According to r2SCAN+U, orthorhombic LMP (LiMnPO4) [I212121, No. 24] has a bulk modulus of 84 GPa.

According to r2SCAN, a (110)-oriented monoclinic La2ScAlO6 surface [P21/c, No. 14] has a surface energy of 1.42 J/m².

According to r2SCAN, tetragonal Nb2WSi2 [P4/mbm, No. 127] has a volume of 15.3 Å³ per atom.

At the r2SCAN level, the (331) surface of LiMg26Se26I [F-43m] (remark: may be polar) shows a surface energy of 0.66 J/m².

At the r2SCAN+U level, a (111)-oriented cubic Ir2Mo3O12 surface [P213, No. 198] (on: cation) shows an adsorption energy of H2O on a metal or metalloid ion of -1.83 eV, an adsorption energy of NH3 on a metal or metalloid ion of -2.51 eV and an adsorption energy of H2O on a metal or metalloid ion less that of NH3 of 0.68 eV.

At the r2SCAN level, triclinic Lu3TaO7 [P1, No. 1] shows a bulk modulus of 176 GPa.

According to HSE06 (on a learned potential's structures, which DFT didn't relax again where its forces were small, with any size correction from that potential's own relaxations, and in HSE06's lattice), GaVSiO5 [Pnma] (ion: H, by: interstitial, directions: 1) has a migration barrier for interstitial H along the easiest path, by HSE06 of 0.18 eV.

According to r2SCAN+rVV10, cubic potassium auride (KAu) [Pm-3m, No. 221] has a volume of 28.7 Å³ per atom.

At the r2SCAN level, monoclinic Hf5O9S [P21/c, No. 14] shows a density of 10.20 g/cm³, an energy above competing phases of 36 meV/atom and a cohesive energy of 7.59 eV/atom.

At the r2SCAN+rVV10 level, orthorhombic Li4Ra3Bi4 [Immm, No. 71] shows a net magnetic moment of 0.00 μB per atom.

At the r2SCAN+rVV10 level, triclinic KHf20HTe8 [P1, No. 1] shows a formation energy of -0.51 eV per atom.

At the PBEsol level, a (111)-oriented cubic Ta2ReZn surface [Fm-3m, No. 225] shows a surface energy of 2.31 J/m².